Calculations on zinc-blende GeSi with Tersoff (force field) yield an energy relative to the Cm phase of 1.49 meV per atom.